Simulation summary

When Tb2Mg3Ni2 (Cmmm) is calculated with DFT (PBE) (remark: 4f moments left out), the magnetic moment is 0.00 μ_B/atom.
When Pd₂MnF₆ (P2₁, No. 4) is calculated with r²SCAN+U, the magnetic moment is 0.00 μ_B/atom.
When CsPbSb (Imm2) is calculated with r2SCAN meta-GGA, the magnetic moment is 0.00 μ_B/atom.
We ran r2SCAN meta-GGA on CrFeS₃ (C2/m, No. 12) and found that its magnetic moment is 0.00 μ_B/atom.
When RhLuGe (Pnma, No. 62) is calculated with r2SCAN meta-GGA, the magnetic moment is 0.00 μ_B/atom.
When In(TeO3)F (P21/c) is calculated with r²SCAN+rVV10, the magnetic moment is 0.00 μ_B/atom.
We ran r²SCANh on lanthanum copper oxysulfide (LaCuOS) (P4/nmm, No. 129) and found that its magnetic moment is 0.00 μ_B/atom.
We ran DFT (PBE) on FeAsO4 (P3121) and found that its magnetic moment is 0.00 μ_B/atom.
When AgZn₂P₂O₈ (Pmna, No. 53) is calculated with r2SCAN meta-GGA, the magnetic moment is 0.00 μ_B/atom.
When NbVP (Pnma) is calculated with DFT (PBE), the magnetic moment is 0.00 μ_B/atom.
When ThMnN₂ (P3₁21, No. 152) is calculated with r2SCAN meta-GGA, the magnetic moment is 0.00 μ_B/atom.
We ran HSE06 hybrid DFT on PdSnF6 (Fm-3m) and found that its magnetic moment is 0.00 μ_B/atom.
When Ga₈Pt₃U₃ (Immm, No. 71) is calculated with r2SCAN meta-GGA (remark: the magnetic order is undecided), the magnetic moment is 0.62 μ_B/atom.
We ran r²SCAN+rVV10 on NaMg3InTe5 (C2221) and found that its magnetic moment is 0.00 μ_B/atom.
When Pb₅Rh₄ (Fmmm, No. 69) is calculated with r2SCAN meta-GGA, the magnetic moment is 0.00 μ_B/atom.
When Cu₂Mg₇Y₇La₄ (P4mm, No. 99) is calculated with r2SCAN meta-GGA, the magnetic moment is 0.04 μ_B/atom.
We ran r2SCAN meta-GGA on SrCd(CO3)2 (R-3) and found that its magnetic moment is 0.00 μ_B/atom.
We ran r2SCAN meta-GGA on Ir₂MnS₄ (Fd3̄m, No. 227) and found that its magnetic moment is 0.00 μ_B/atom.
When Ca₇Se₆Cl₂ (Fm3̄m, No. 225) is calculated with r²SCAN+rVV10, the magnetic moment is 0.00 μ_B/atom.
When CuBaAs (P6₃/mmc, No. 194) is calculated with HSE06 hybrid DFT, the magnetic moment is 0.00 μ_B/atom.
When Sn₂K₂O₃ (I2₁3, No. 199) is calculated with r2SCAN meta-GGA, the magnetic moment is 0.00 μ_B/atom.
When Tl₄RhCs₃ (Cccm, No. 66) is calculated with r2SCAN meta-GGA, the magnetic moment is 0.00 μ_B/atom.
We ran DFT (PBE) on La₂OC₂N₄ (C2/c, No. 15) and found that its magnetic moment is 0.00 μ_B/atom.
We ran r2SCAN meta-GGA on NbK₄Sb₃O₁₂ (R3̄m, No. 166) and found that its magnetic moment is 0.00 μ_B/atom.
We ran DFT (PBE) on SbAsO3 (P21/c) and found that its magnetic moment is 0.00 μ_B/atom.
When NiScAsO6 (P312) is calculated with r²SCAN+U, the magnetic moment is 0.00 μ_B/atom.
When CuCeF₆ (C2/m, No. 12) is calculated with r²SCAN+rVV10, the magnetic moment is 0.00 μ_B/atom.
We ran r²SCAN+rVV10 on barium monofluorophosphate (BaPO₃F) (Pnma, No. 62) and found that its magnetic moment is 0.00 μ_B/atom.
When Na₂GeN₂ (Ibam, No. 72) is calculated with HSE06 hybrid DFT, the magnetic moment is 0.00 μ_B/atom.
We ran r2SCAN meta-GGA on Fe₂KRbSe₄ (C2, No. 5) and found that its magnetic moment is 0.00 μ_B/atom.
When GaHg₃La₂ (P6/mmm, No. 191) is calculated with r2SCAN meta-GGA, the magnetic moment is 0.07 μ_B/atom.
We ran r2SCAN meta-GGA on ReZrBa₂O₆ (I4/mcm, No. 140) and found that its magnetic moment is 0.00 μ_B/atom.